Simulation summary

* BaTiO3 [Pm-3m], V substituting for Ti, 25% V: PBE0 calculated largest gap near EF 2.440 eV, calculated E_gap (HOMO-LUMO) 0.000 eV; vs experiment: undoped BaTiO3 (Pm-3m): band gap 3.41 eV (thermal gap from high-temperature equilibrium conductivity (above 600 C), conductivity minimum vs PO2)
* Ag5CdSn2 [Pmm2, no. 25], Mg substitutional on Cd (Mg_{Cd}), 1 out of 4: BLYP near-Fermi-level density of states (DOS, window half-width ≈ 0.4 eV) 0.261 states/eV per atom